compound & symmetry & system & functional & remark & result \\
\hline
CoCl2 + NH2 dissociation channel of the isolated CoCl2(NH2) molecule & - & - & PBE0-D3(BJ)//ωB97X-D3(BJ) & not checked against measurements & bond dissociation energy at 0 K 1.49 eV \\
the gas-phase dissociation PdO2⁻ → PdO + O⁻ & - & - & ωB97M-V//ωB97X-D3(BJ) & not checked against measurements; a ground state's spin is unsure; spin-contaminated & dissociation energy at 0 K 3.81 eV \\
amorphous WO3 with 4.1 × 10¹⁴ OH/cm² (model of W native oxide) & - & reaction O-H* + HfCp2Cl2 → O-Hf(C5H5)2Cl* + HCl (HfCp2Cl2 = dichlorobis(cyclopentadienyl)hafnium), 1.46 nm² supercell & optB88-vdW//r2SCAN+rVV10 & not checked against measurements; a structure isn't fully relaxed; one patch of a glass that a learned potential made & reaction energy (from the separated reactants to the adsorbed products) -1.02 eV; reaction energy (from the separated reactants to the separated products) -0.46 eV; desorption energy of the gaseous product 0.56 eV \\
second intermediate in the aqueous cleavage of the Hf-O bond of Hf(OH)3-OHf(OH)3 (a cluster model of HfO2) by HO2⁻ (keeping its O-O bond) & - & 3 further explicit waters, etchant at 1 mol/L, a path on which the metal first binds the new group; at this point: with the bond whole and a new group other than water on the metal & ωB97M-V/SMD//B3LYP-D4 & - & Hf-O Wiberg bond order (bond to the leaving group) 0.41; intrinsic atomic orbital charge on the central Hf 1.69 e; intrinsic atomic orbital charge on the leaving O -0.82 e \\
aqueous cleavage of the Ge-O bond of Ge(OH)3-OH by H2O2 (keeping its O-O bond) & - & 3 added explicit waters, c(etchant) = 1 mol/L, along the associative path & ωB97M-V/C-PCM//B3LYP-D4 & this method missed its lab check & Gibbs energy barrier at 25 °C (largest rise from the reactants or any minimum reached first) 69.0 kJ/mol; log10 of the Eyring rate per bond in s⁻¹ (25 °C, 1 mol/L of etchant) 0.7 \\
O at an interstitial site in amorphous In-Zn oxide (In:Zn = 5:1 at. ratio) & - & where at net charge 0 the defect is a peroxide dumbbell, its two O ends bound to In at 2.11/2.17 Å and 2.12/2.16 Å respectively & DD-PBE0 & a learned potential made the glass; not checked against measurements, and a related check on crystals missed; a single hole may be bound too weakly; one site in one model; includes a lasting rearrangement of the glass; a lower form of another sort isn't counted & transition level below conduction band (0/-1) -0.12 eV; transition level below conduction band (-1/-2) 1.57 eV; transition level above valence band (0/-1) 2.77 eV; transition level above valence band (-1/-2) 1.09 eV \\
H_i defect in amorphous In-Ga-Zn oxide, cation ratio In:Ga:Zn = 2:1:1 & - & averaged over samples & DD-PBE0 + transition-state theory with r2SCAN prefactors & a learned potential made the glass; the activation energy is too high, to judge by measurements & log10 of the defect's diffusivity in cm²/s (charge +1, at 100 °C) -18.8; log10 of the defect's diffusivity in cm²/s (charge +1, at 200 °C) -15.1; log10 of the defect's diffusivity in cm²/s (charge +1, at 300 °C) -12.7; log10 of the defect's diffusivity in cm²/s (charge +1, at 400 °C) -11.0 \\
a-InGaZnO (In:Ga:Zn = 1:3:6) & - & Zn atom (bonded to 3 O and 1 H; to 4 O without the defect; 1.65 Å from the defect) at an O vacancy holding one H (charge -1; as H on metal; the missing O was bonded to 1 Ga and 2 Zn; nearest metals Ga at 1.5 Å, Zn at 1.7 Å, Zn at 1.8 Å, Zn at 2.7 Å and Ga at 3.3 Å) & HSE06 on r2SCAN geometries & such values missed their lab check; a learned potential made the glass; metals trap two of the electrons, and in HSE06 such forms are almost never as stable as charge +1 & quadrupole coupling C_Q of ⁶⁷Zn 19.2 MHz \\
AlHCl2(ads) → AlCl2(ads) + H(ads) on Al-terminated Al3Ta(110) & - & - & r2SCAN+rVV10//rev-vdW-DF2 & the same calculation in rev-vdW-DF2 missed its lab check; the top lies below the separated reactants or products & activation barrier from the adsorbed reactant 0.60 eV; energy of the transition state relative to the gas-phase reactant -1.79 eV \\
cyclic surface species cyclo[CH2CH2CH2CH2CH2] on the mixed aluminum/cobalt-terminated CoAl(110) face & - & - & r2SCAN+rVV10//rev-vdW-DF2 & the same calculation in rev-vdW-DF2 missed its lab check on binding energies; the slab's lower magnetic state isn't used & harmonic free energy of adsorption at 10 Pa (200 °C) 0.54 eV; harmonic free energy of adsorption at 10 Pa (300 °C) 0.79 eV; harmonic free energy of adsorption at 10 Pa (400 °C) 1.03 eV \\
H_i defect in amorphous In-Ga-Zn oxide, cation ratio In:Ga:Zn = 1:1:2 & - & charge: -1, H–Ga bond: 1.56 Å, H–In bond: 2.42 Å, nearest O to H: 2.43 Å & r2SCAN & a learned potential made the glass; this method's wavenumbers just missed their lab check & highest harmonic wavenumber of H 1852 cm-1; Bader charge of H -0.43 e \\
O at the Σ5 (001) twist grain boundary in fcc Rh & - & one solute per 0.72 nm² of boundary area & PBEsol & only its sign in r2SCAN was checked against measurements & Rice-Wang change in the work of separation per solute atom (negative if embrittling) (solute left where the cleavage finds it) -1.90 eV \\
P21/c Hf0.5Zr0.5O2 with 6.25% of the cations replaced by La and 6.25% by P & - & stress-free, Hf14Zr14La2P2O64 SQS supercell, one configuration & LDA & not checked against measurements & mean optical permittivity 4.96 \\
titanium disilicide & #70 & C54-type structure, setting with b < a < c, [001] tensile loading, remaining stresses relaxed to zero & r2SCAN & - & true tensile stress (at 1% tensile strain) 4.05 GPa; true tensile stress (at 2.5% tensile strain) 9.44 GPa; true tensile stress (at 5% tensile strain) 16.3 GPa; true tensile stress (at 7.5% tensile strain) 21.8 GPa \\
gas-phase dissociative ionization e⁻ + SH(OMe) → S(OMe)⁺ + H + 2 e⁻ & - & - & B2GP-PLYP-D3(BJ)//ωB97X-D3(BJ) & not checked against measurements & thermochemical threshold energy at 0 K 11.94 eV \\
gaseous PCl2(NEt2) & - & name: dichloro(diethylamino)phosphine & binary-encounter-Bethe (BEB) theory on Hartree-Fock orbitals with an ωB97M-V threshold & not checked against measurements & total electron-impact ionization cross section at 70 eV 21.5 Å²; total electron-impact ionization cross section at 100 eV 20.9 Å²; total electron-impact ionization cross section at 200 eV 16.4 Å²; total electron-impact ionization cross section at 500 eV 9.54 Å²; total electron-impact ionization cross section at 1000 eV 5.75 Å² \\
amorphous Al2O3 surface bearing 7.2 OH groups per nm² & - & inhibitor layer of (3-aminopropyl)triethoxysilane (bound by APTES + OH* → SiC9H22NO3* + H2O), 1.11 nm² slab cell, inhibitor loading 0.9 molecules/nm² & r2SCAN+rVV10 & another form of the layer is likelier; one patch of a glass that a learned potential made; some protons have moved; the slab has a lower form & fraction of the surface covered by the molecules' van der Waals spheres 0.59; diameter of the widest opening 5.5 Å; mean height of the molecules' top atoms above the surface 5.9 Å \\
Si0.5Ge0.5(100)-(2×1), with one H on each dimer atom, then modified (H replaced by F: 1.6 per nm²) & - & recoil ejection of F from the surface, kick along the outward normal to the F atom, which has 1 F-Si bond to the surface and is outermost, 1.22 nm² cell at 0 K & r2SCAN & Bader's method divides the host's own bonds unreliably & mean Bader charge of the Si bonded to it (before the kick) 1.10 e \\
one H sitting in an O vacancy of amorphous In-Ga oxide having In:Ga = 2:1 & - & site mean & HSE06 (relaxed in HSE06) + transition-state theory with r2SCAN prefactors & a learned potential made the glass; not checked against measurements; in r2SCAN it would probably ionise first at some sites & log10 of the lowest-barrier hop's rate per second (charge +1, H moves among the metals, at 100 °C) -9.9; log10 of the lowest-barrier hop's rate per second (charge +1, H moves among the metals, at 250 °C) -3.2; log10 of the lowest-barrier hop's rate per second (charge +1, H moves among the metals, at 400 °C) 0.5 \\
iridium & #225 & freestanding (111) thin film (t = 4 nm), thickness 18 ML, temperature 300 K, current direction [1-21] & PBEsol + non-self-consistent spin-orbit coupling on rescaled r2SCAN geometries & not checked against measurements; a lower magnetic state may have been missed & ballistic conductance per width (Fermi level shifted by -0.2 eV) 82.8 G₀/nm; ballistic conductance per width (Fermi level shifted by -0.1 eV) 82.8 G₀/nm; ballistic conductance per width (Fermi level shifted by +0.1 eV) 81.2 G₀/nm; ballistic conductance per width (Fermi level shifted by +0.2 eV) 83.3 G₀/nm \\
the gas-phase reaction Si2H6 + NH3 → SiH3(NH2) + SiH4 & - & - & ωB97M(2)//PBE0-D3(BJ) & not checked against measurements & reaction enthalpy at 298 K -48.7 kJ/mol \\
gas-phase EI fragmentation MoO2ClI + e⁻ → [MoO2Cl]⁺ + I + 2e⁻ & - & - & PBE0-D3(BJ)//ωB97X-D3(BJ) & not checked against measurements & thermochemical threshold energy at 0 K 12.25 eV \\
amorphous ternary oxide containing indium and zinc in a mole ratio of 1 to 1 & - & O atom (bonded to 1 In and 3 Zn; 2.87 Å from the defect) at an O vacancy (charge 0; the missing O was bonded to 1 In and 3 Zn; nearest metals In at 1.7 Å, Zn at 1.7 Å, Zn at 1.7 Å, Zn at 2.6 Å and Zn at 3.3 Å) & LAK on r2SCAN geometries & such values missed their lab check; a learned potential made the glass & quadrupole coupling C_Q of ¹⁷O 2.38 MHz \\
indium–nitrogen-vacancy complex, with indium on the boron sublattice, in a free-standing hexagonal BN monolayer & - & - & r2SCAN+rVV10 & depends on the cell's size; not checked against measurements & binding energy (positive if they attract) (between neutral defects) 5.06 eV \\
gallium arsenide & #216 & substitutional Zn on the Ga site at the As-core 30° Shockley partial, Burgers vector 1/6⟨112⟩, line along ⟨110⟩, glide plane (111), core structure: glide set, with its core atoms paired along the line, one defect per 16.0 Å of line & r2SCAN & - & distance from Zn to its nearest atom (in the bulk, charge -1) 2.43 Å; Löwdin charge of Zn (in the bulk, charge -1) 1.26 e \\
YMgCu4 & F-43m & - & RPBE & not checked against measurements & product ρλ of resistivity and mean free path (constant mean free path) 13.4 ×10⁻¹⁶ Ω m² \\
transition state in the aqueous cleavage of the Al-O bond of [Al(OH)3-OSi(OH)3]⁻ (a cluster model of a silicate of Al) by OH⁻ & - & 3 further explicit waters, etchant at 1 mol/L, hydrolysis; at this point: Al-O breaks & B3LYP-D4/C-PCM & continuum solvation is poor at so high a charge & Al-O distance (bond to the leaving group) 2.578 Å; magnitude of the imaginary frequency 115 cm-1 \\
gas-phase dissociative electron attachment e⁻ + NHEt → NEt⁻ + H & - & parent molecule: ethylaminyl radical & r2SCAN-D4//ωB97X-D3(BJ) & not checked against measurements & thermochemical threshold energy at 0 K 3.28 eV \\
HCHO adsorbed on the (110) facet of Mo5Si3 with Si as the terminating layer & - & - & optB88-vdW//rev-vdW-DF2 & the same calculation in rev-vdW-DF2 missed its lab check & adsorption energy (negative if bound) -1.93 eV; formation energy (against CH4(g), H2O(g) and H2(g)) 0.34 eV \\
gaseous ClF2 & - & name: chlorine difluoride & ωB97M-V//ωB97X-D3(BJ) & not checked against measurements & vertical ionization energy 12.70 eV; adiabatic ionization energy 10.69 eV; vertical electron affinity 3.50 eV; adiabatic electron affinity 4.64 eV; anion vertical detachment energy 5.23 eV \\
one Br atom on a free-standing trigonal prismatic (1H) WS2 monolayer with one top-plane S atom removed & - & at the transition state for permeation & RPBE-D3(0) on r2SCAN+rVV10 geometries & bonds of the sheet break open & net spin moment 1 μB \\
LiF(100) & - & reaction Li* + F* + NH3(g) → Li vacancy + LiF(NH3)(g) at a top Li atom (originally bonded to 5 F), 1.18 nm² cell & RPBE//r2SCAN+rVV10 & not checked against measurements & overall reaction energy per atom removed 2.41 eV \\